DFT results

The (111) facet of CaF2-type CoSi2 (15.3-Å-thick slab) was studied in optB86b-vdW, where its electron work function equals 5.22 eV. Measurements on CoSi2 (Fm-3m) find a work function of 4.4 eV (approximate mid-value of reported values).
Within GGA-PBE, a neutral oxygen monovacancy (next to 3 Ga and 1 Mg) in magnesium zinc gallium oxide MgZnGa4O8 in F-43m, cubic (cell size N_atoms = 28) is found to have an average outward relaxation of the first-neighbor shell around the defect of -0.047 angstrom and a maximum host-atom displacement Δr_max of 0.051 angstrom.
Mg2CdC3N6 in C2/m was studied in r²SCAN, where its calculated electronic band gap equals 3.41 eV.
Within PBE+D3(BJ), TaNI in P3m1, trigonal is found to have an E_form of -0.41 eV per atom.
The (110) facet of β-Lu2Si2O7 (10.6-Å-thick slab) was studied in MACE-MPA-0 (machine-learned potential), where its surface energy γ equals 1.04 J/m^2.
Within r2SCAN+D3(BJ)-ATM, the cesium potassium indium arsenide Cs7K5In2As6 in Pm, monoclinic (remark: doubtful: it includes the strain energy of another functional's geometry) is found to have an E_form of -0.55 eV per atom.
The (100) facet of Rh2O3(II)-type Al2O3 (3.5-Å-thick slab) was studied in LDA, where its E_vac − E_CBM equals 3.46 eV. Experiment gives Al2O3 (amorphous) an electron affinity of 3 eV.
Within GGA-PBEsol, the nickel platinum silicide Ni5PtSi3 in Amm2, orthorhombic is found to have a mean bond length at the Ni site for 4-fold coordination of 2.372 angstrom.
ThCr2Si2-type Pd2BaAs2 was studied in GGA-PBE, where its density of states within about 0.2 eV of the Fermi energy equals 0.461 states/eV per atom.
Within revPBE, the (010) facet of intermetallic GaAl2Bi3 in Imm2, orthorhombic (13.5-Å-thick slab) is found to have an E_vac − E_CBM of 3.73 eV.
Within PET-OMAD-S (machine-learned potential), the (100) surface of Cu2NI in C2 (4.7 Å film) is found to have a surface energy γ of 0.50 J/m^2.
A neutral Al-on-Sc antisite in MgScAlO4 in R3m (28-atom cell) was studied in WC, where its calculated widest band gap in the vicinity of the Fermi level equals 3.487 eV and its calculated energy gap between occupied and unoccupied states equals 3.487 eV.
BaSrZrRuO6 in Pmmm was studied in MACE-MPA-0 (machine-learned potential), where its volume per atom equals 14.1 Å^3/atom.
Within r²SCAN, the (010) surface of HfZr2N3 in Pmmn (6.9 Å film) is found to have an electron work function of 2.00 eV.
SnGe7Se5S3 in Pm, monoclinic was studied in rev-vdW-DF2, where its volume per atom equals 22.9 Å^3/atom.
The (110) surface of L10 PdAu in P4/mmm (8.0 Å film) was studied in LDA, where its electron work function equals 5.69 eV.
Within HSE06+D3(BJ)-ATM, the (11-20) facet of Zn2SSe in P3m1, trigonal (9.9-Å-thick slab) is found to have an E_vac − E_CBM of 3.39 eV.
Within GGA-PBE, the (001) facet of CrB-type NiB (7.5-Å-thick slab) is found to have an electron work function of 5.13 eV.
A nanosheet of hexagonal H2CdO2 (2-layer-thick film) was studied in HSE06@PBE, where its E_vac − E_CBM equals 2.08 eV.
Within r²SCAN, SnSi2GeO8 in P1, triclinic is found to have a volume per atom of 15.2 Å^3/atom.
Within PBE+D3(BJ), a nanosheet of Mg2H2O3 in P-3m1, trigonal (3-layer-thick film) is found to have a vertical height h between the lowest and highest atoms of 20.99 angstrom and a mean layer spacing of 7.261 angstrom.
The (11-20) facet of bismuth gallium oxide BiGaO3 in R3c, rhombohedral (8.3-Å-thick slab) was studied in PBEsol+D3, where its valence band maximum below the vacuum level equals 6.37 eV.
Neutral interstitial tellurium in LaYSb2Te2 in P4mm, tetragonal (24-atom simulation cell, with respect to the elemental phases) was studied in GGA-PBEsol (remark: doubtful), where its defect formation energy equals 3.40 eV.
Within PBE+D3(BJ), a nanosheet of ReSSe in P-3m1, trigonal (4-layer-thick film) is found to have a density of states within about 0.2 eV of the Fermi energy of 0.663 states/eV per atom.
Within GGA-PBE, the (100) facet of scandium gallium nitride Sc5GaN6 in C2/m, monoclinic (6.8-Å-thick slab) is found to have a valence band maximum below the vacuum level of 3.45 eV.
Within PBE+D3(BJ), Al4In2Ga2Te3Se5 in Pm is found to have a volume per atom of 27.8 Å^3/atom.
Neutral selenium on the tellurium site (site 2 of 2) in Hf2SSeTe2 in Cm, monoclinic (cell size N_atoms = 36) was studied in PBE+D3(BJ), where its average outward relaxation of the first-neighbor shell around the defect equals -0.027 angstrom and its maximum host-atom displacement Δr_max equals 0.034 angstrom.
A neutral gallium monovacancy (site 2 of 2) in gallium aluminum nitride Ga5AlN6 in P31m, trigonal (36-atom simulation cell, with respect to the elemental phases) was studied in PBE+D3(BJ) (remark: doubtful: it includes the strain energy of another functional's geometry), where its defect formation energy equals 7.67 eV.
Within r²SCAN, the (110) surface of WMoGe2Si2 in P4mm (7.0 Å film) is found to have a density of states within about 0.2 eV of the Fermi energy of 0.689 states/eV per atom.
Within GGA-PBEsol, the scandium gallium aluminum sulfide Sc2GaAlS6 in Cm, monoclinic is found to have a density ρ of 3.271 g/cc, an average nearest-neighbor distance ⟨d_NN⟩ of 2.390 angstrom, a unit-cell parameter a of 12.96 angstrom, a b-axis lattice constant of 3.645 angstrom, a cell length c of 8.496 angstrom and a conventional-cell β of 106.5 degrees.
The (0001) facet of beta-Si3N4 (5.9-Å-thick slab) was studied in GGA-PBE, where its surface energy γ equals 2.57 J/m^2. Experiment gives Si3N4 (phase not stated) a mean surface energy of 1.8 J/m² (powder, clean, not oxidised).
Within MACE-MPA-0+D3(BJ) (machine-learned potential), the (10-10) surface of wurtzite CdO in P63mc (6.3 Å film) is found to have a surface energy γ of 0.89 J/m^2. As measured, CdO (Fm-3m) has a mean surface energy of 0.5 J/m² (rough surface enthalpy from heat of dissolution of powder, heat of solution calorimetry).